Ga<sub>2</sub>AlBN<sub>4</sub> in P-42m, No. 111 / DFT (LDA) / hole mass (harmonic mean over directions) 0.643 m_e / shear modulus (Hill average) 147.5 GPa / Young's modulus (Hill average) 367.0 GPa / elastic constant C11 376.6 GPa / elastic constant C12 170.0 GPa
Ta2W3Mo2 in R-3m / optB88-vdW (remark: doubtful: it includes the strain energy of another functional's geometry) / formation energy -0.13 eV/atom
KLi<sub>2</sub>Sb in Amm2, No. 38 / CAM-B3LYP / computed band gap 3.47 eV
Cr<sub>3</sub>WSb<sub>8</sub> in P422, No. 89, -1.2% (110) biaxial strain / DFT-HSE06 / computed band gap 0.00 eV
ZnSnAs2 in R3m / DFT-PBEsol / lowest optical phonon at the zone centre (negative if imaginary) 44.51 cm⁻¹
Sr<sub>3</sub>Al<sub>2</sub>As<sub>4</sub> in C2/c, No. 15, (100) biaxial strain, ε<sub>∥</sub> = +1.5%, ε<sub>⊥</sub> = 0 / DFT-PBEsol (remark: doubtful) / mean electronic relative permittivity 9.559 / long-wavelength refractive index (mean over directions) 3.092
TaAgZnIn in P4mm, No. 99, constrained to the ZrAgZnIn lattice / DFT-PBEsol / density of states within about 0.2 eV of the Fermi level 0.352 states/eV per atom / mean Fermi velocity 5.044 10⁵ m/s
Sr<sub>2</sub>CaO<sub>3</sub> in P-3m1, No. 164 / SOGGA / static dielectric constant 18.3
VNbAs<sub>2</sub>P<sub>2</sub> in Cm, No. 8 / DFT (LDA) (remark: doubtful: it includes the strain energy of another functional's geometry) / formation energy -0.60 eV/atom
Sr<sub>2</sub>NiCuSb<sub>2</sub> in P-6m2, No. 187, -2.4% (0001) biaxial strain / r²SCAN+rVV10 / volume 24.6 Å³/atom
In<sub>2</sub>PbBr<sub>6</sub> in R3, No. 146 / rVV10 / formation energy -1.00 eV/atom
NiPbO<sub>3</sub> in R-3, No. 148 / DFT-HSE06 (remark: doubtful: it relaxed to a cell whose proportions differ from the given one's by over 8%) / computed smallest direct gap 2.242 eV